First-principles data

Crystal	Symmetry	Method	Calculated band gap [eV]
ZnMg2SeS2	Cmc21	HSE06	3.81
Cd3Hg2SeS4	Cm	HSE06	1.14
NbTl3O4	Imm2	HSE06	3.35
In2CdSiAs4	I-42m	G0W0 with spin-orbit coupling	0.92